DFT results

An In atom (neighbours O at 2.05, 2.07, 2.15 and 2.18 Å; nearest metal In at 3.14 Å; 5.0 Å from the defect) at an O vacancy holding one H (charge 0; as H on metal; the missing O was bonded to 1 In and 2 Zn; nearest metals Zn at 1.8 Å, Zn at 2.0 Å, In at 2.1 Å, In at 3.2 Å and Zn at 3.3 Å) in indium zinc oxide (amorphous, 1 In per 2 Zn) was studied in r2SCAN meta-GGA (remark: a learned potential made the glass; it may ionize in a larger cell; this form is never the stable one in HSE06), where its net s spin on the atom (in its PAW sphere) equals 0.044 electrons, its net p spin on the atom (in its PAW sphere) equals 0.037 electrons and its net d spin on the atom (in its PAW sphere) equals 0.015 electrons. Within PBEsol ΔSCF on r2SCAN geometries, an oxygen-site vacancy (V_O) in tetragonal SrTiO3 (charge +2, on the O site with 2 Ti at 1.96 Å and 4 Sr at 2.76 Å, atom: O with 2 Ti at 1.78 to 2.08 Å and 4 Sr at 2.78 to 2.83 Å, 3.9 Å from the defect) (remark: such values missed their lab check) is found to have a core-level O 1s binding-energy shift (relative to the same site in the perfect crystal) of 0.78 eV and a core-level O 1s binding-energy shift (relative to the mean over O's sites in the perfect crystal) of 0.78 eV. Within r2SCAN+rVV10, a free-standing (011) film of 7 cation layers cut from antipolar orthorhombic (Pbca) Hf0.5Zr0.5O2 (indexed on a 10.0 × 5.2 × 5.1 Å cell, Hf and Zr in alternate planes, bare) (remark: not checked against measurements) is found to have a mean cation Bader charge in cation layer 7 (counted from the face with the higher vacuum level) of 2.57 e. Within B2GP-PLYP-D3(BJ)//ωB97X-D3(BJ), the gas-phase dissociative electron attachment e⁻ + P(OH) → P + OH⁻ (remark: not checked against measurements) is found to have a thermochemical threshold energy at 0 K of 1.96 eV. Interstitial fluorine (F_i) in c-In2O3 (charge 0, spin 1/2, about C1 symmetry, nucleus: F with 2 In at 2.12 to 2.17 Å and 1 O at 2.26 Å, part of the defect, 2.26 Å from the atom with the most spin) was studied in r2SCAN on HSE06 geometries (remark: in a test radical the isotropic part was over 25% off the all-electron value), where its isotropic ¹⁹F hyperfine coupling a equals 160 MHz and its axial ¹⁹F hyperfine coupling b (A∥ = a + 2b) equals 174 MHz. Within r2SCAN+rVV10, MeOH adsorbed on bare monoclinic HfO2(001) (molecular adsorption, coverage 0.95 nm⁻²) (remark: the surface is metastable, as it has a lower form; at best metastable, as a reacted form is lower in r2SCAN+rVV10) is found to have an adsorption energy (negative if bound) of -1.81 eV. Beryllium substituting for silicon (Be_Si) in ordered Ge0.25Si0.75 [P-4m2] (ordered alloy, Wyckoff 2g, site coordination 2 Si + 2 Ge, d_avg = 2.38 Å) was studied in r2SCAN meta-GGA, where its unpaired electrons (charge 0) equals 0.0, its unpaired electrons (charge -1) equals 1, its unpaired electrons (charge -2) equals 0.0 and its local moment on the Be atom (charge -1, in its PAW sphere) equals 0.04 μB. an isolated pair of neutral K and Ru atoms (lowest electronic state found, positive if the Ru end is positive) was studied in scalar-relativistic r2SCAN, where its dipole moment (1.2 Å apart) equals 1.13 D, its dipole moment (1.3 Å apart) equals 0.71 D, its dipole moment (1.4 Å apart) equals 0.29 D, its dipole moment (1.5 Å apart) equals -0.40 D, its dipole moment (1.6 Å apart) equals -1.09 D and its dipole moment (1.8 Å apart) equals -2.43 D. One He atom in amorphous Si36F8O68 representing fluorosilicate glass (SiOF) with 7 at.% F (at one cell's limiting aperture, a ring window of 11 Si and 11 O atoms, centered 2.21 Å from the closest atom of the undeformed glass, nearest contact He–O 2.42 Å) was studied in transition-state theory on r2SCAN+rVV10 (remark: not checked against measurements; the glass is a bond-switching model; uncertain by an order of magnitude or more; a real film may be far more permeable), where its log10 of the permeability in mol/(m s Pa) (that cell's, dilute gas, 25 °C) equals -15.8, its log10 of the permeability in mol/(m s Pa) (that cell's, dilute gas, 200 °C) equals -14.7, its log10 of the permeability in mol/(m s Pa) (that cell's, dilute gas, 400 °C) equals -14.2 and its log10 of the permeability in mol/(m s Pa) (that cell's, dilute gas, 900 °C) equals -13.6. Within r2SCAN+rVV10//rev-vdW-DF2, Mo(NH2)(PF3)5(ads) on β-Mo2N(001) (Mo/N-term.) (remark: the same calculation in rev-vdW-DF2 missed its lab check) is found to have a formation energy (against Mo(s), HF(g), PH3(g), NH3(g) and H2(g)) of -12.79 eV. Ni2NbSn [Fm-3m] (DFT-r2SCAN optimised crystal structure) was studied in r2SCAN + SOC (remark: the lattice has imaginary phonons at 295 K in one or more functionals), where its mean Fermi velocity equals 4.75 ×10⁵ m/s. Within RPBE + Boltzmann transport, L12 ScGa3 [Pm-3m] (remark: the same calculation in r2SCAN missed its lab check) is found to have an electron mean free path at 295 K, as ρλ over the phonon-limited resistivity of 6.46 nm and a current-weighted electron mean free path at 295 K of 7.22 nm. the aqueous conversion of [Zr(CH3O3S)(OH)3(H2O)2] (distorted octahedral, singlet, ligand bound by 1 sulfuryl O) to [Zr(CH3O3S)(OH)3(H2O)3] (capped octahedral, singlet, ligand bound by 1 sulfuryl O) (balanced by liquid water; ligand, in any protonation state: methanesulfonate) was studied in LC-ωPBE-D3(BJ)/SMD//B3LYP-D4 with no outer waters (remark: not checked against measurements), where its standard Gibbs energy change at 25 °C equals 28.5 kJ/mol. Antimony substituting for boron (Sb_B) in cubic BAs [F-43m] (q = +2, n_def = 1 × 10²⁰ cm⁻³, no scattering by free carriers) was studied in HSE06 (partly with r2SCAN force constants) + T-matrix and Boltzmann transport (remark: the same calculation in r2SCAN missed its lab check on dopants that give free carriers; from a small supercell, whose images affect the defect strongly), where its mean phonon-defect scattering rate from the force-constant change alone (1.5 THz) equals 0.14 ns⁻¹, its mean phonon-defect scattering rate from the force-constant change alone (2 THz) equals 0.51 ns⁻¹, its mean phonon-defect scattering rate from the force-constant change alone (3 THz) equals 4.5 ns⁻¹, its mean phonon-defect scattering rate from the force-constant change alone (4 THz) equals 60 ns⁻¹, its mean phonon-defect scattering rate from the force-constant change alone (6 THz) equals 59 ns⁻¹ and its mean phonon-defect scattering rate from the force-constant change alone (8 THz) equals 27 ns⁻¹. Within r2SCAN + harmonic transition-state theory, a regular Si-Si bond near the interface of Si4O5N2 on Si(001) (0.1 Å into the amorphous Si4O5N2 from interface 2, total charge 0, reaction: among the atoms of Si-Si + H2O, a step that breaks Si-Si and O-H and forms Si-H, Si-O and Si-H) (remark: one path at one site in one model; a more direct path may be much lower; only H's modes are counted; no tunnelling; not checked against measurements) is found to have a kinetic isotope effect on the forward rate, hydrogen over deuterium (at 125 °C) of 5.5, a kinetic isotope effect on the forward rate, hydrogen over deuterium (at 400 °C) of 2.9, a kinetic isotope effect on the reverse rate, hydrogen over deuterium (at 125 °C) of 2.8 and a kinetic isotope effect on the reverse rate, hydrogen over deuterium (at 400 °C) of 1.9. A Ga atom (with a share of the trapped electrons; neighbours O at 1.88, 1.93 and 1.94 Å; nearest metal Zn at 2.46 Å; 3.49 Å from the defect) at interstitial H (charge -1; as a hydroxyl; nearest metals In at 2.3 Å, In at 2.5 Å, Zn at 2.5 Å, In at 2.6 Å and In at 2.8 Å) in amorphous In-Ga-Zn oxide (In:Ga:Zn = 4:2:3) was studied in r2SCAN ΔSCF (remark: not checked against measurements; a learned potential made the glass; metals trap two of the electrons, and in HSE06 such forms are almost never as stable as charge +1; without the cell's charged background, about 0.2 eV higher per unit of positive charge), where its core-level Ga 2p binding-energy shift (relative to its element's mean in the defect-free film) equals -0.45 eV. Within ωB97X-D3(BJ), gaseous Cu(allyl)⁻ (doublet, rearranged, anion of: (allyl)copper) is found to have a shortest Cu-C distance of 2.010 Å. Within r2SCAN meta-GGA, a single Nb self-diffusion hop by the vacancy mechanism in Nb3Al [Pm-3n] (d = 2.59 Å, Δ(x, y, z) = (0.5, 0, 0) in fractional coordinates) (remark: not checked against measurements; the lattice has imaginary phonons in one or more functionals) is found to have an energy barrier of 0.30 eV. the gas-phase ion-pair formation e⁻ + InCl3(py) → InCl2(py)⁺ + Cl⁻ + e⁻ (py: pyridine) was studied in B2GP-PLYP-D3(BJ)//ωB97X-D3(BJ) (remark: not checked against measurements), where its thermochemical threshold energy at 0 K equals 6.93 eV. Within HSE06 (partly with r2SCAN force constants) + T-matrix and Boltzmann transport, a substitutional calcium dopant (Ca_Ge) in Ge-I (defect charge -2, off-center Ca resembling an interstitial next to a vacancy, scattering by free carriers excluded, 1e20 defects per cm³) (remark: the same calculation in r2SCAN missed its lab check on dopants that give free carriers; from a small supercell, whose images affect the defect strongly) is found to have a lattice thermal conductivity at 300 K (with only the defect's mass change) of 62.5 W/(m K) and a lattice thermal conductivity at 300 K (with only the defect's force-constant change) of 25.6 W/(m K). the reaction SiHF* → SiH* + F* on Si-terminated Mo3Si(110) was studied in rev-vdW-DF2, where its F-Si distance in the transition state (breaking bond) equals 1.82 Å, its magnitude of the transition state's imaginary frequency (rigid slab) equals 122 cm-1, its net Bader charge on the adsorbate in the transition state equals -0.47 e and its zero-point correction to the forward barrier equals -0.03 eV. Within HSE06 on r2SCAN geometries, an O atom (bonded to 1 Ga and 2 Zn; 3.58 Å from the defect) at interstitial H (charge -1; as a hydroxyl; nearest metals Ga at 2.5 Å, Zn at 2.5 Å, Ga at 2.6 Å, In at 3.0 Å and Zn at 3.4 Å) in amorphous In-Ga-Zn oxide (In:Ga:Zn = 1:3:2) (remark: such values missed their lab check; a learned potential made the glass; metals trap two of the electrons, and in HSE06 such forms are almost never as stable as charge +1) is found to have a quadrupole coupling C_Q of ¹⁷O of 5.36 MHz. Within transition-state theory on optB88-vdW//r2SCAN+rVV10, the reaction N-H* + Ru(EtCp)2 → N-Ru(EtCp)* + EtCpH (Ru(EtCp)2 = bis(ethylcyclopentadienyl)ruthenium) at a full inhibitor layer of acetic acid (bound by AcOH + NH2* → C2H3O2* + NH3; 4.3 per nm²) on a-Si3N4 slab terminated by NH2 (4.3 nm⁻²) and NH (4.3 nm⁻²) (at a gas pressure of 10 Pa, in a 1.16 nm² simulation cell) (remark: not checked against measurements; its edge-sharing tetrahedra may be unusually reactive; one patch of a glass that a learned potential made; the slab has a lower form; with estimated vibrations) is found to have a Arrhenius activation energy of desorption of the gaseous product (250 °C) of 0.75 eV and a log10 of the rate constant of desorption of the gaseous product in s⁻¹ (250 °C) of 11.2. Within DD-PBE0 on HSE06 geometries, interstitial hydrogen (H_i) in HfSiO4 [I41/amd] (charge 0, spin 1/2, about C2 symmetry, nucleus: Hf with 8 O at 2.11 to 2.26 Å, 3.23 Å from the atom with the most spin, mean of 2 alike) (remark: this charge is never the stable one) is found to have a net spin on the atom (in its Voronoi cell) of 0.002 electrons.